At the r2SCAN level, Cu2AgAu (space group P4/mmm) shows an interband ε2 at 3 eV of 7.7 and an interband ε2 at 5 eV of 5.0.

According to r2SCAN, ordered CoIn0.5Ga0.5 (space group P4/mmm) has an interband ε2 at 3 eV of 10 and an interband ε2 at 5 eV of 11.